DFT results

| crystal | space group | method | computed SOC-corrected band gap [eV] |
|---|---|---|---|
| Zr5Si2Sb2 | Cmce | DFT (r2SCAN) | 0.00 |
| Th7Ru3 | P63mc | DFT (r2SCAN) | 0.00 |
| Tl2ScSnSe4 | P2/m | r2SCAN+rVV10 | 0.00 |
| InLa4Pt2 | #55 | DFT (r2SCAN) | 0.00 |
| Hf2NiW | #123 | DFT (r2SCAN) | 0.00 |
| Au8Sb2Sn | #2 | hybrid DFT (HSE06) | 0.00 |
| AuCo2Ti3 | #123 | DFT (r2SCAN) | 0.00 |
| Sb2ScY | #123 | hybrid DFT (HSE06) | 0.00 |